Calculated properties

Q: What does r2SCAN+D3(BJ) give for the (001) CaLaSi<sub>2</sub> surface in Cmcm, No. 63 (6.6 Å thick)?
A: The specific surface energy is 1.12 J/m^2.

Task: estimate the N12 result for the (001) surface of YMoN3 in C2/c (8.6 Å film) (remark: doubtful: it includes the strain energy of another functional's geometry).
Answer: specific surface energy 1.48 J/m^2

Q: What does HSE06 give for the (110) Sc<sub>4</sub>GeTe<sub>4</sub> surface in C2/m, No. 12 (11.3 Å thick) (remark: doubtful: it includes the strain energy of another functional's geometry)?
A: The specific surface energy is 0.99 J/m^2.

Task: estimate the LDA result for the (100) K<sub>2</sub>CdSbH surface in P2<sub>1</sub>/m, No. 11 (14.1 Å thick).
Answer: specific surface energy 0.25 J/m^2

Q: What does r2SCAN give for the (001) Sc<sub>2</sub>CoSiGe surface in C2/m, No. 12 (8.3 Å thick)?
A: The specific surface energy is 1.31 J/m^2.

Task: estimate the PBEsol result for the (100) Ti<sub>2</sub>PtAl<sub>3</sub> surface in Cmmm, No. 65 (9.5 Å thick).
Answer: specific surface energy 2.10 J/m^2

Q: What does PBEsol give for the (11-20) ScCo<sub>2</sub>ZnGe<sub>2</sub> surface in P-3m1, No. 164 (7.9 Å thick)?
A: The specific surface energy is 1.76 J/m^2.

Task: estimate the LDA result for the (11-20) SrRhAs surface in P6<sub>3</sub>/mmc, No. 194 (4.2 Å thick) (remark: doubtful: it includes the strain energy of another functional's geometry).
Answer: specific surface energy 1.23 J/m^2